Calculated properties

AuCuNi₆Hf₈ (space group Cm, #8)
functional: LDA
remark: doubtful: it includes the strain energy of another functional's geometry
Hf₄Ni₃Au–Hf₄Ni₃Cu mixing energy (Pm endmembers as reference): -1.248 meV per atom